Computed values

Compound, Symmetry, System, Method, Remark, Result
two-atom system of uncharged He and Zr in free space, -, "lowest electronic state found, spin-unrestricted", scalar-relativistic r²SCAN, -, ⟨S²⟩(R = 2.2 Å) 6.00; ⟨S²⟩(R = 2.4 Å) 6.00
intermetallic In2Bi, "P63/mmc, #194", r2SCAN structure, HSE06 + Boltzmann transport with a constant mean free path, "the same calculation in r2SCAN missed its lab check; without dispersion, so weakly bound layers or chains may lie too far apart; a component's sign depends on the scattering that is assumed", "ordinary RH (B ∥ a, B → 0, 295 K) -5.01 ×10⁻¹⁰ m³/C; ordinary weak-field Hall coefficient at 295 K with the field along the c axis (negative for electron-like carriers) -2.36 ×10⁻¹⁰ m³/C; ordinary RH at 295 K (low-field limit, directional average, negative if electron-like) -4.12 ×10⁻¹⁰ m³/C"
Lu3Ni7B2 (lutetium nickel boride), "P63/mmc, #194", r2SCAN structure, HSE06 hybrid DFT, -, "a-axis ρ₀λ figure of merit in the constant-mean-free-path approximation 27.5 ×10⁻¹⁶ Ω m²; ρ₀λ product along c (constant mean free path approximation) 12.3 ×10⁻¹⁶ Ω m²; ρ·λ (constant-MFP model, with ρ taken as 3/Tr σ) 19.5 ×10⁻¹⁶ Ω m²"
Cl-passivated Si0.5Ge0.5(100)-2×1 (1 Cl/dimer atom) at an added O coverage of 6.5 atoms nm⁻², -, "reaction 1/2 O2(g) → O(surface), 1.23 nm² cell", RPBE//r²SCAN+rVV10, "r2SCAN+rVV10 missed its lab check on metals; a rebuilt layer, which a real surface needn't reach; one random arrangement of the alloy", ΔEr averaged over coverage from 0 to this value -3.22 eV; average reaction energy from 3.3 per nm² to this coverage -3.33 eV
cubic indium oxide, -, "In-site Ga (Ga_In), S6-symmetric In site, charge +2, no free-carrier scattering, 1e20 defects/cm³", r²SCAN + T-matrix and Boltzmann transport, "this method missed its lab check on dopants that give free carriers; the defect's scattering is probably a little low; rough, as an atom is too loosely held to be harmonic", lattice thermal conductivity at 300 K with a boundary scattering length of 20 nm 3.07 W/m·K; lattice thermal conductivity at 300 K with a boundary scattering length of 100 nm 4.50 W/m·K; lattice thermal conductivity at 300 K with a boundary scattering length of 1000 nm 7.06 W/m·K
CuAu-I ordered In0.5Ga0.5As, "P-4m2, #115", "H in an interstitial position (H_i), an ordered alloy, in its lowest form at each charge", HSE06 hybrid DFT, not checked against measurements, "lowest principal value of the defect elastic dipole, q = +1, Fermi energy at the valence-band maximum (expansion positive) 3.2 eV; median eigenvalue of Pij for q = +1 and EF = Ev (positive = lattice expansion) 5.1 eV; maximum eigenvalue of the elastic dipole tensor Pij for q = +1 and EF = E_VBM (positive = expansive) 9.6 eV"
gaseous Mn(OAc), -, name: (acetato)manganese, ωB97M-V without VV10//ωB97X-D3(BJ), -, dipole moment μ 0.80 D
first transition state for cleavage of the Si-N bond in the silicon nitride cluster model SiF3-N(SiH3)2 by aqueous H2PO4⁻, -, "3 further explicit waters, etchant at 1 mol/L, associative path; at this point: Si-O forms", ωB97M-V/SMD//B3LYP-D4, -, Wiberg index of the scissile Si–N bond to the leaving group 0.80; intrinsic atomic orbital (IAO) charge on the Si center 2.01 e; leaving N atom charge (IAO) -1.35 e; WBI of the forming Si–O bond 0.19
amorphous TiO2, -, "one H2 molecule, at one cell's bottleneck, in a ring of 5 Ti and 5 O atoms, centred 1.67 Å from the nearest atom of the undisturbed glass, closest contact H to O 2.03 Å, at the transition state", r²SCAN+rVV10, "a learned potential made the glass; for the intact gas, which may also react with the glass", net AIM charge on the molecule -0.01 e; molecular bond distance d_mol 0.738 Å; Δr_max of the host atoms 0.52 Å; strain energy stored in the glass 0.40 eV
an O vacancy in amorphous In-Ga oxide (In:Ga = 1:2), -, -, HISS, a learned potential made the glass; not checked against measurements, "σ over sites of the lowest single-hop barrier for vacancy migration, charge +2 0.57 eV"
TiO2 in the rutile structure, -, "(110) film strained 50% of the way to the lattice of RuO2, space group Cmm2, the ideal rutile cell's axes a ≤ b, single domain at 0 K and fixed strain", r²SCAN+rVV10 with PBEsol's Born charges and ε∞, "this method missed its lab check; functionals disagree on how polar it is; the cell is polar, so this may be a frozen ferroelectric's response; undoped rutile TiO2 comes out much too soft", out-of-plane differential permittivity averaged over fields from −1 to +1 MV/cm 286; out-of-plane induced polarization at 1 MV/cm 25.27 μC cm⁻²; dielectric energy storage density under a field of 1 MV/cm perpendicular to the film 9.12 J/cm³
(0001) surface of 4H-SiC with every top-layer Si atom terminated by a single OH, -, "Hf atom (bonded to 4 O, and to 3 O of the surface) of intact adsorbed Hf(OMe)4, coverage 1.02 per nm²", PBEsol ΔSCF on r²SCAN+rVV10 geometries, not checked against measurements; an idealized termination; less sure for a transition metal in a compound, core-level Hf 4f7/2 binding-energy shift (relative to Hf bonded to 4 O in gaseous Hf(OMe)4) -0.58 eV
the reaction SiH* → H* + Si* on Rh(111), -, -, RPBE//rev-vdW-DF2, the saddle is mainly another motion than the bond's breaking, forward activation barrier from the adsorbed reactant 0.62 eV
substitutional Cl at the O site in low-density amorphous InGaZnO4 (ρ = 4.75 g/cm³), -, "at an O site originally bonded to Ga at 1.83 Å, Zn at 2.00 Å, In at 2.06 Å, Fermi level at the conduction band minimum, against ½Cl2 and ½O2", r2SCAN meta-GGA, a learned potential made the glass; not checked against measurements; one site in one model, ΔEf (charge +1) 1.49 eV
tantalum (Ta), "Im-3m, #229", "suspended (110)-oriented film, 1.17 nm in thickness,, 5 atomic layers, with 6.5 Cl atoms/nm² adsorbed in an ordered layer on the top face, 300 K, current along [001]", RPBE on rescaled r²SCAN geometries, not checked against measurements, ballistic conductance per unit width G/W 20.8 G₀/nm; ballistic conductance per unit area 1.37 ×10¹⁵ S/m²; area-normalized ballistic conductance relative to bulk 0.785; CRTA conductivity divided by the bulk value at identical τ 0.657; ballistic conductance relative to the clean film along the same crystal direction 0.895
wurtzite-type Al0.67Sc0.33N with lutetium substituted on 16.7% of the cation sites, -, "stress-free, one quasi-random Al24Sc16Lu8N48 cell, uniform polarization reversal through the layered hexagonal structure", DFT-LDA, not checked against measurements, "ferroelectric switching energy barrier 30.4 meV per formula unit; energy of the polarization-reversed state with respect to the starting state, for a fixed dopant arrangement 0.5 meV per formula unit; spontaneous polarisation along c, taken as half the switched charge 80.0 μC cm⁻²"
alpha-quartz silica, -, "Si-site Pd (Pd_Si), net spin 1 μB at charge -1 and 0 μB at charge -2, in a metastable form at charge -2", r2SCAN meta-GGA, a lower electronic state was found; a lower state was found; such energies were too low in their lab check, "vertical emission energy for radiative electron capture at charge state -1 0.82 eV; vertical absorption energy for exciting an electron from the defect at charge -2 to the conduction band 3.27 eV; vertical optical emission energy, defect to valence band, charge -2 before capture 3.34 eV; vertical optical ionization energy, hole to the valence band, initial charge state -1 5.78 eV"
bcc Mo Σ3 (112)[1-10] symmetric tilt grain boundary containing Re solute, -, "substituting on the most open Mo site, one solute atom per 0.73 nm²", r2SCAN meta-GGA, this method missed its lab check, segregation energy relative to a substitutional site in bulk Mo (negative = favorable segregation) -0.14 eV
GaN(0001) with NH2 and NH3 coadsorbed in a 3:1 ratio and occupying all top-layer Ga sites, -, "band of the umbrella of NH3 bonded to Ga (3 modes per cell), 1.0 nm² cell", r²SCAN+rVV10, the slab has an unscreened polarization field, harmonic band position averaged over modes with intensities as weights 1270 cm^-1; harmonic wavenumber ν̃ of the deuterated analogue (D instead of H) 960 cm^-1
180° domain wall on (100) in polar orthorhombic (Pca21) Hf0.75Zr0.25O2, -, "with the tetragonal pattern reversed and the polar layers in register, cations ordered with one Zr in each 12-atom cell", HSE06 on r²SCAN+rVV10 geometries, not checked against measurements, "domain wall formation energy (DWE) 305.9 mJ/m²; domain-wall propagation barrier for one step of the whole wall, O crossing the cation plane 45.9 mJ/m²"
WC-type WC (30-34) twin boundary, -, -, r2SCAN meta-GGA, not checked against measurements; a lower structure may exist, interfacial work of separation 5.29 J/m2
Al in place of one Si atom 5.4 Å below the Si-terminated C49-TiSi2(021) surface, -, axes a < c < b, RPBE on rescaled rev-vdW-DF2 geometries, the same calculation in rev-vdW-DF2 missed its lab check on pure metals; the real surface would probably be partly covered by its own adatoms, "E_sub (Al replacing Si, solid Al and Si as references) 0.31 eV"
gas-phase dissociative ionization e⁻ + Si(NMe2)4 → Si(NMe2)3⁺ + NMe2 + 2 e⁻, -, -, B2GP-PLYP-D3(BJ)//ωB97X-D3(BJ), not checked against measurements, "Eth (thermochemical, 0 K) 9.00 eV"
the aqueous equilibrium [Ru(NH3)4(H2O)2]²⁺ + NH3 ⇌ [Ru(NH3)5(H2O)]²⁺ + H2O, -, -, PBE0-D3(BJ)/SMD//B3LYP-D4 with no outer waters, the same calculation in ωB97M-V/SMD missed its lab check; the method's mean absolute error on like measurements is 8.8 log units, log K for binding at 25 °C 6.8